Simulation summary

DFT-r2SCAN run on InGaZnO4 (amorphous), Ga atom (bonded to 4 O; 2.74 Å from the defect) at interstitial H (charge +1; as a hydroxyl; nearest metals Ga at 2.5 Å, Zn at 2.5 Å, Zn at 2.7 Å, Ga at 2.7 Å and Ga at 2.8 Å) (remark: not checked against measurements; a learned potential made the glass; includes a lasting rearrangement of the glass; without the cell's charged background, about 0.2 eV higher per unit of positive charge; with the core hole its sign may differ) finished: initial-state Ga 1s core-level binding energy shift relative to the Ga average in the defect-free film = 0.21 eV, initial-state Ga 1s core-level shift (CLS) from the same atom's binding energy in the pristine structure = 0.18 eV